monoclinic ZrO2 [No. 14], Mn-on-Zr substitution (MnZr), spin-2 center in the -1 charge state, symmetry close to C1 by PBEsol on HSE06 geometries -> spin population summed over all Mn atoms 3.67 electrons, spin population summed over all O atoms 0.25 electrons, spin population summed over all Zr atoms 0.08 electrons